{"formula": "(10-14)-oriented MgCl2 surface", "case": "reaction Mg* + 2 Cl* + Hhfac(g) → Mg vacancy + MgCl(hfac)(g) + HCl(g) at a top Mg atom (originally bonded to 5 Cl), cell area 1.56 nm²", "xc": "rev-vdW-DF2//r2SCAN+rVV10", "remark": "r2SCAN+rVV10 missed its lab check on which materials etch", "overall reaction energy per atom removed [eV]": 2.42}
{"formula": "the reaction AlCl3F* → AlCl3* + F* on Al/Ir-terminated IrAl(110)", "xc": "r2SCAN+rVV10//rev-vdW-DF2", "remark": "the same calculation in rev-vdW-DF2 missed its lab check; a lower path, on which other bonds change too, may exist; only an estimate, as no saddle converged", "forward activation barrier from the adsorbed reactant [eV]": 0.98}
{"formula": "surface step CH3C(C)O* + O* → CH2C(C)O* + OH* on the (110) face of molybdenum", "xc": "RPBE//rev-vdW-DF2", "ΔE‡ from the separately adsorbed reactants [eV]": 1.64}
{"formula": "F⁻ + TiF3(OH2)⁺ ion-pair channel of gas-phase TiF4(OH2) under electron impact", "xc": "B2GP-PLYP-D3(BJ)//ωB97X-D3(BJ)", "remark": "not checked against measurements", "thermodynamic energy threshold E_thr at 0 K [eV]": 9.56}
{"formula": "Si22C22O33H66 supercell representing low-k OSG (SiCOH) with one terminal methyl per Si", "case": "one CO2 molecule, most stable site in a single supercell, center 2.42 Å from the nearest unperturbed host atom, shortest guest–host distance d(O–H) = 2.48 Å", "xc": "r2SCAN+rVV10", "remark": "not checked against measurements; the glass is a bond-switching model", "solution energy E_sol (gas-phase reference, negative = bound) [eV]": -0.42, "zero-point energy (ZPE) contribution to the energy of solution [eV]": 0.02}
{"formula": "the gas-phase reaction SiF3(OAc) → SiF3 + OAc", "xc": "PBE0-D3(BJ)", "shortest Si–O bond distance to the departing ligand in the reactant [Å]": 1.638, "longest Si-O(leaving ligand) distance in the reactant geometry [Å]": 2.832, "total Wiberg-Mayer bond order to the dissociating ligand": 0.76, "relaxed bond stiffness (inverse compliance) of the bond being cleaved [N/m]": 435, "Bader charge of the leaving ligand in the reactant [e]": -0.81, "D_e (frozen fragment geometries) [kJ mol⁻¹]": 525}
{"formula": "the gas-phase dissociation ScCl3(NH3) → ScCl3 + NH3", "xc": "ωB97M-V//ωB97X-D3(BJ)", "remark": "not checked against measurements", "dissociation energy at 0 K [eV]": 1.56}
{"formula": "gaseous H2NO", "case": "name: aminoxyl radical", "xc": "ωB97M-V without VV10//ωB97X-D3(BJ)", "remark": "not checked against measurements", "static electronic polarizability (α_xx + α_yy + α_zz)/3 [Å3]": 2.55}
{"formula": "cyclo[CH2CH2CH2CH2CH2] adsorbed on Al-terminated Al3Ti(110)", "xc": "detailed balance with unit sticking on r2SCAN+rVV10//rev-vdW-DF2", "remark": "the same calculation in rev-vdW-DF2 missed its lab check on binding energies", "log10 of the desorption rate constant in s⁻¹ at 200 °C": 12.2, "log10 of the desorption rate constant in s⁻¹ at 300 °C": 12.7, "log10 of the desorption rate constant in s⁻¹ at 400 °C": 13.0}
{"formula": "ZnO (P63mc) with B on 6.25% of the Zn sites (2.6×10²¹ cm⁻³)", "case": "periodic array of neutral dopants, at the undoped r2SCAN lattice, no spin-orbit coupling", "xc": "TASK on r2SCAN geometries", "remark": "the same calculation in HSE06 missed its lab check; the mass is rough, as the band is strongly mixed", "electron optical effective mass [m0]": 0.680, "plasma energy E_p without background dielectric screening [eV]": 2.32}
{"formula": "isolated neutral H–Mg diatomic system", "case": "spin treatment: unrestricted, state: lowest found", "xc": "scalar-relativistic r2SCAN", "expectation value of the total spin-squared operator S² at r = 1.2 Å": 0.75, "expectation value of the total spin-squared operator S² at r = 1.3 Å": 0.75, "expectation value of the total spin-squared operator S² at r = 1.4 Å": 0.75}
{"formula": "the gas-phase dissociation HfCl3(NCO) → HfCl2(NCO) + Cl", "xc": "B2GP-PLYP-D3(BJ)//ωB97X-D3(BJ)", "remark": "not checked against measurements", "dissociation energy at 0 K [eV]": 5.31}
{"formula": "beta-Ga2O3", "case": "N_O–V_Ga pair, charge -1, spin 1/2, on the Ga site with 4 O at a mean 1.84 Å and the O site with 3 Ga at a mean 1.87 Å, about C1 symmetry, nucleus: Ga with 5 O at 1.89 to 2.05 Å, 3.69 Å from the atom with the most spin", "xc": "HSE06 hybrid DFT", "remark": "this charge is never the stable one; the isotropic part lacks core polarization", "principal value of A(⁶⁹Ga) closest to zero [MHz]": 8.57, "intermediate-magnitude principal value of the ⁶⁹Ga hyperfine tensor [MHz]": 8.79, "gallium-69 hyperfine parameter along the principal axis of strongest coupling [MHz]": 14.4}
{"formula": "clean α-Al2O3(0001) surface", "case": "N atom (bonded to 2 C and Si, and to Al of the surface) of intact adsorbed SiMe3(NMe2), surface coverage 0.73 nm⁻²", "xc": "PBEsol ΔSCF on r2SCAN+rVV10 geometries", "remark": "its lab check passed, but had no case like this", "BE(N 1s) relative to E_vac of the surface prior to adsorption (single-line experimental calibration) [eV]": 405.02}
{"formula": "B2 MgAu", "measured": "a = 3.266 Å (CsCl type (B2))", "xc": "DFT (PBEsol)", "length of lattice vector a [Å]": 3.258}
{"formula": "isolated neutral B–Hg diatomic system", "case": "lowest-energy electronic solution found, vs. two non-interacting atoms", "xc": "scalar-relativistic Hartree-Fock", "remark": "not checked against measurements", "interaction energy ΔE_int at 1.1 Å [eV]": 33.70, "interaction energy ΔE_int at 1.2 Å [eV]": 22.28, "interaction energy ΔE_int at 1.3 Å [eV]": 14.82, "interaction energy ΔE_int at 1.4 Å [eV]": 9.905, "interaction energy ΔE_int at 1.5 Å [eV]": 6.653, "interaction energy ΔE_int at 1.6 Å [eV]": 4.523}
{"formula": "gaseous TaH2Cl2", "case": "name: dichlorodihydridotantalum", "xc": "ωB97M-V//ωB97X-D3(BJ)", "Ta 5d weight in the excess-electron MO of the relaxed anion [%]": 84, "Cl 3p weight in the excess-electron MO of the relaxed anion [%]": 12, "fraction of the relaxed anion's excess-electron orbital outside the occupied free-atom shells [%]": 4, "RMS radius of the excess-electron orbital in the relaxed anion [Å]": 1.5}
{"formula": "free-standing (01-11) film of 6 cation layers cut from hexagonal (P-3m1) La2O3", "case": "indexed on a 3.9 × 3.9 × 6.1 Å cell, 2×1 cell, with 1 × (O replaced by 2 F) on each face per 55 Å² cell", "xc": "one-shot HSE06 on r2SCAN+rVV10 orbitals and geometries", "remark": "not checked against measurements; the k-mesh can miss a band edge", "average bulk-based EA of the two surfaces [eV]": 1.16}
{"formula": "TaSi2", "sg": "P6222", "case": "F_i, ground-state site, F source: HF, by-product: H2", "xc": "RPBE on rescaled r2SCAN geometries", "remark": "not checked against measurements", "heat of solution without zero-point correction [eV]": 4.04, "solution energy including r2SCAN zero-point energy [eV]": 4.01}
{"formula": "Al/Ta co-doped tetragonal ZrO2 (P42/nmc) with 6.25% Al and 6.25% Ta on the cation sites", "case": "on a (001) polar-phase template at 0% epitaxial strain, in its own energetically favored orientation, one Zr28Al2Ta2O64 quasirandom configuration", "xc": "DFT-LDA", "remark": "not checked against measurements; the tetragonal cell is distorted, and is tetragonal only on average", "shortest axis of the pseudocubic unit cell [Å]": 4.977, "intermediate axis length of the pseudocubic unit cell [Å]": 5.014, "pseudocubic long-axis length [Å]": 5.208}
{"formula": "Ni(CO)2* → Ni(CO)* + CO* on Ni-terminated δ-Ni2Si(100) (lattice parameters b < a < c)", "xc": "rev-vdW-DF2", "remark": "this method puts whole depositions too far uphill", "Δ_rE for separately adsorbed species [eV]": -0.34}
{"formula": "supported Al cluster of 6 atoms on α-SiO2(101) (cristobalite) with 4.9 single SiOH/nm²", "case": "without surface reaction", "xc": "rev-vdW-DF2", "remark": "the same calculation in r2SCAN+rVV10 missed its lab check; may include a change of the surface itself; rests on an intact structure that is metastable against reacting with the surface; the flat form isn't level", "energy of the heaped or upright form less the flat-lying form [eV]": -0.66}
{"formula": "amorphous InGaZnO4", "case": "O atom (bonded to 1 In, 2 Ga and 2 Zn; 3.16 Å from the defect) at interstitial H (charge -1; as a hydroxyl; nearest metals Ga at 2.6 Å, Zn at 2.6 Å, Zn at 2.8 Å, In at 2.9 Å and In at 3.1 Å)", "xc": "r2SCAN meta-GGA", "remark": "not checked against measurements; a learned potential made the glass; metals trap two of the electrons, and in HSE06 such forms are almost never as stable as charge +1; without the cell's charged background, about 0.2 eV higher per unit of positive charge; with the core hole its sign may differ", "initial-state ΔBE(O 1s) vs. the O mean in the defect-free film [eV]": -0.12, "initial-state O 1s core-level binding energy shift relative to the same atom in the defect-free structure [eV]": -0.03}
{"formula": "interstitial O in a non-crystalline In-Ga-Zn mixed oxide (In:Ga:Zn = 2:1:3 by moles of metal)", "case": "at a site where it rests at charge 0 as a peroxide ion, with O bonded to Zn at 1.90 Å, Zn at 2.05 Å, and O bonded to Zn at 2.08 Å, Zn at 2.12 Å, In at 2.14 Å", "xc": "HSE06 hybrid DFT", "remark": "a learned potential made the glass; not checked against measurements, and a related check on crystals missed; a single hole may be bound too weakly; one site in one model", "defect correlation energy U_eff [eV]": -0.34}
{"formula": "the fourth transition state in the aqueous cleavage of the Si-O bond of SiF3-OSi(OH)3 (a cluster model of SiO2) by H3PO4 with H3O⁺", "case": "3 further explicit waters, etchant at 1 mol/L, its parts already together, associative path; at this point: Si-O breaks", "xc": "B3LYP-D4/C-PCM", "internuclear distance of the scissile Si–O bond to the leaving group [Å]": 3.023, "absolute value of the imaginary frequency [cm-1]": 44}
{"formula": "a-InZnO (In:Zn = 1:3)", "case": "Zn atom (bonded to 5 O at 2.02 to 2.36 Å), sample 2, generated by quenching, no defect introduced", "xc": "HSE06 on r2SCAN geometries", "remark": "such values missed their lab check; a learned potential made the glass", "nuclear quadrupole coupling constant C_Q of ⁶⁷Zn [MHz]": 15.7}
{"formula": "N vacancy near the interface of SiO2 on Si3N4", "case": "d = 1.1 Å from interface 1 into a-SiO2, local coordination 3 × Si, E_F = E_V (a-Si3N4), μ ref. N2 molecule", "xc": "HISS", "remark": "one site in one model; the defect moves or rebonds away from this site; not converged with the cell's size; not checked against measurements", "defect formation energy in charge state +1 [eV]": 0.40}
{"formula": "gaseous SnMe3", "case": "name: trimethyltin", "xc": "PBE0-D3(BJ)//ωB97X-D3(BJ)", "remark": "not checked against measurements", "vertical ionization potential [eV]": 7.18, "adiabatic IP [eV]": 6.29, "electron affinity (vertical) [eV]": 0.83, "adiabatic EA [eV]": 1.47, "vertical detachment energy (VDE) of the anion [eV]": 1.87}
{"formula": "monoclinic (P21/c) ZrO2 with Sc on 6.25% of the cation sites and Mo on 3.12% of the cation sites", "case": "stress-free, one quasi-random Zr29Sc2MoO64 cell", "xc": "r2SCAN+rVV10", "remark": "not checked against measurements", "isotropic aggregate bulk modulus, (K_V + K_R)/2 [GPa]": 162, "shear modulus G (VRH) [GPa]": 90}
{"formula": "β-Ga2O3 (C2/m) with Hf on 2.5% of the Ga sites (9.5×10²⁰ cm⁻³)", "case": "periodic array of neutral dopants, site beside 6 O, at the undoped r2SCAN lattice, no spin-orbit coupling", "xc": "LAK on r2SCAN geometries", "remark": "not checked against measurements", "carrier group velocity at the Fermi surface divided by that of the pristine host band, corrected for the array's zone folding": 0.98, "Bloch spectral weight of the unfolded band at the Fermi level E_F [%]": 98, "fraction of the band's weight on hafnium at the Fermi surface [%]": 0.9, "band weight on replaced host atom (undoped, at FS) [%]": 1.3}
{"formula": "the gas-phase dissociative ionization e⁻ + Zr(NH2)2(NMe2) → Zr(NH2)2⁺ + NMe2 + 2 e⁻", "xc": "ωB97M-V//ωB97X-D3(BJ)", "remark": "not checked against measurements", "thermodynamic energy threshold E_thr at 0 K [eV]": 9.93}
{"formula": "gas-phase reaction GeFCl3 → GeCl3 + F", "xc": "a collision-limit estimate on CCSD(T)//PBE0-D3(BJ)", "remark": "not checked against measurements", "log₁₀ of the upper-bound high-pressure-limit rate coefficient in s⁻¹ at 200 °C": -38.0, "log₁₀ of the upper-bound high-pressure-limit rate coefficient in s⁻¹ at 300 °C": -28.3, "log₁₀ of the upper-bound high-pressure-limit rate coefficient in s⁻¹ at 400 °C": -21.5}